| formula | space group | functional | remark | electron effective mass [electron masses] |
|---|---|---|---|---|
| CdMgS3Zn | Imm2, no. 44 | PBEsol | - | 0.18 |
| ordered Hf0.5Zr0.5MoO5 | P-1, no. 2 | PBEsol | doubtful: it relaxed to a cell whose proportions differ from the given one's by over 8% | 1.00 |
| Al2O7V2 | C2/c, no. 15 | r2SCAN | doubtful | 4.14 |
| Y2ScH3I6 | Cm | HSE06+D3(BJ) | doubtful | 0.93 |